DFT results

Within DFT (r2SCAN), cubic perovskite CaHfO3 (space group Pm-3m) (at 9 GPa) (remark: doubtful) is found to have a reciprocal of the direction-averaged inverse hole effective mass of 1.232 m_e.
trigonal ordered In0.125Ga0.875Se (space group #156) (sheared by +1.2% between the [1-100] and [0001] axes) was studied in r2SCAN+D3(BJ), where its reciprocal of the direction-averaged inverse hole effective mass equals 0.316 m_e, its strain-induced change in total energy equals 0.114 meV/atom and its tangential stress equals 0.119 GPa.
orthorhombic HfO4Si (space group #65) was studied in SCAN, where its reciprocal of the direction-averaged inverse hole effective mass equals 1.672 m_e.
Within GLLB-SC, cubic O4SZn (space group #216) (remark: doubtful) is found to have a reciprocal of the direction-averaged inverse hole effective mass of 6.119 m_e.
A two-dimensional (2D) nanosheet of BiInSb4Se6Te3 was studied in DFT (PBEsol), where its reciprocal of the direction-averaged inverse hole effective mass equals 0.523 m_e.
Within revPBE, cubic perovskite PbSnO3 (space group Pm-3m) (remark: doubtful) is found to have a reciprocal of the direction-averaged inverse hole effective mass of 1.415 m_e.
hexagonal BrF2Tl3 (space group #187) was studied in GLLB-SC, where its reciprocal of the direction-averaged inverse hole effective mass equals 0.529 m_e.
trigonal Te (space group P3121) was studied in DFT (r2SCAN), where its reciprocal of the direction-averaged inverse hole effective mass equals 0.243 m_e. In the lab, it shows a hole mass of 0.19 m_e (density-of-states).
Zn4Te3Se (space group P-43m) was studied in DFT (PBE), where its reciprocal of the direction-averaged inverse hole effective mass equals 0.196 m_e.
monoclinic ordered Sc0.8In0.2N (space group #12) (+2% equibiaxial strain in (001), other strain components zero) was studied in DFT (r2SCAN), where its reciprocal of the direction-averaged inverse hole effective mass equals 0.559 m_e and its mean in-plane normal stress in the tension-positive convention equals 9.102 GPa.
Within DFT-LDA, trigonal ordered WS0.75Se1.25 (space group #156) ([0001] axis strained by +2.25%, remaining dimensions unchanged) is found to have a reciprocal of the direction-averaged inverse hole effective mass of 0.769 m_e.
rhombohedral GeMg2O6Sn (space group #146) was studied in DFT (r2SCAN), where its reciprocal of the direction-averaged inverse hole effective mass equals 1.928 m_e.
cubic BiLi3 (space group #225) (external pressure of 2 GPa) was studied in DFT (PBEsol), where its reciprocal of the direction-averaged inverse hole effective mass equals 0.212 m_e.
monoclinic CdMgSe4Zn2 (space group #6) was studied in DFT (PBE), where its reciprocal of the direction-averaged inverse hole effective mass equals 0.308 m_e.
rhombohedral I3Sb (space group #148) (lattice parameters set to AsI3 values) was studied in r2SCAN+D3(BJ) (remark: doubtful), where its reciprocal of the direction-averaged inverse hole effective mass equals 1.065 m_e.
monoclinic ordered Sn0.5Ge2.5N4 (space group #6) was studied in DFT (r2SCAN) (remark: doubtful), where its reciprocal of the direction-averaged inverse hole effective mass equals 5.060 m_e.